Computed values

Formula  Symmetry  Case  Method  Remark  Defect formation enthalpy ΔH_f [eV]
V2Pt3  I4/mmm, tetragonal  neutral carbon in an interstitial position (C_i), 25-atom cell, Pt-rich  HSE06  doubtful: it includes the strain energy of another functional's geometry  0.7
Fe5Co5PtNi  Imm2, orthorhombic  neutral antisite nickel on the cobalt sublattice (NiCo) (site 3 of 5), 24-atom cell, from the pure elements  r2SCAN  -  0.5